formula & symmetry & system & method & result & measured \\
\hline
SnBeSe2 & R-3m & - & DFT-PBEsol & ΔH$_f$ -0.30 eV atom⁻¹ & - \\
ordered ZnS$_{0.25}$Se$_{0.75}$ & R3m, no. 160 & - & DFT-PBEsol & density ρ 5.098 g/cm³; average nearest-neighbor distance 2.393 Å; cell parameter a 3.938 Å; c-axis lattice parameter 38.60 Å; mean Zn-site bond distance (CN = 4) 2.413 Å & - \\
Mg6ZnO7 & C2/m & +1% biaxial strain in the (100) plane, other dimensions held & rigid-ion Morse (force field) & E(ε) − E(0) 2.390 meV atom⁻¹; average in-plane stress (tensile positive) 3.931 GPa & - \\
Ti$_2$Ta & P3m1, no. 156 & - & DFT (LDA) & cell volume per atom 16.4 Å³ per atom & - \\
19H-carborundum & P3m1, no. 156 & - & HSE06@PBE & computed direct gap E$_g$,dir 4.154 eV & SiC (3C, F-43m): smallest direct gap 6.0 eV (298 K) \\
TiMoMn$_2$ & Fm$\bar{3}$m, no. 225 & - & PET-OMat-S (machine-learned potential) & cell volume per atom 13.1 Å³ per atom & - \\
WMoO6 & P21 & -2% biaxial strain in the (001) plane & DFT-PBEsol & cell volume per atom 13.7 Å³ per atom & - \\
BiSbSe3 & - & sheet & DFT-HSE06 & computed energy gap 1.14 eV & - \\